compound; space group; theory; result
Hf₂V₃N₅; C2/m, monoclinic; DFT (r2SCAN); "volumetric mass density 9.28 g/cc; E_hull (compound itself excluded from the hull) 29 meV per atom; cohesion energy 6.63 eV atom⁻¹"
Na₄PtHf₄N₆; P2/m, monoclinic; DFT (r2SCAN); "volumetric mass density 8.02 g/cc; E_hull (compound itself excluded from the hull) 90 meV per atom; cohesion energy 5.56 eV atom⁻¹; N(EF) 0.05 per eV per atom"